First-principles data

Calculations on the reaction C2H5* → H* + C2H4(g) (β-hydride elimination; the group's β H atom goes to a surface As atom that is bonded to its site) at the two atoms of one dimer (As-C2H5 and bare As) on otherwise clean GaAs(001)-c(4×4)β (the dimer is the middle one of its block, 1.28 nm² cell) with r2SCAN+rVV10 (remark: other bonds change too) yield a product-state bond length of the newly formed H–As bond of 1.54 Å.